DFT results

HSE12s gives Vac_Nb^0 (site 2 of 2) in Nb3Ti4N7 in C2/m, #12 (42 atoms/cell) a density of states N(E) averaged over approximately EF ± 0.4 eV of 0.276 states/eV per atom.
r2SCAN predicts that W_Nb in Nb2HfC2 in C2/m, #12 (site fraction 1/14) has a density of states N(E) averaged over approximately EF ± 0.4 eV of 0.297 states/eV per atom.
MS2 predicts that B2Al3N5 in Imm2 (remark: doubtful: it includes the strain energy of another functional's geometry) has a formation enthalpy of -1.12 eV/atom.
PET-OMat-S (machine-learned potential) predicts that Vac_Y^0 in SnYMg2N in P4/mmm, #123 (30-atom cell, μi = μi(pure element)) has an E_form of 3.85 eV.